## tetragonal PbTiO3(001) thin film (space group P4mm) with platinum (001) top and bottom electrodes shorted together, 17 cation planes thick, ending in PbO, at -2% biaxial strain, fcc Pt strained to fit the film, abrupt single-domain model, at the interface that the polarization points toward
r²SCAN+rVV10 results
remark: not checked against measurements
number of contacts from film Pb to electrode Pt, normalized by interface area: 6.9 per nm²
shortest distance from a film lead atom to an electrode platinum atom: 2.64 angstrom
average Pb(film)–Pt(electrode) bond length: 2.64 angstrom